| Crystal | Symmetry | Method | Remark | Electron effective mass m* [m0] |
|---|---|---|---|---|
| Pb2ClF5 | I4mm, tetragonal | HISS | - | 0.53 |
| K3TaSe3S | Cm, monoclinic | rev-vdW-DF2 | doubtful | 2.36 |
| Cu2CdTiS2Se2 | Fmm2, orthorhombic | LDA+U | - | 0.82 |
| NaLiH6PtO6 | P3, trigonal | r2SCAN+D3(BJ) | - | 1.30 |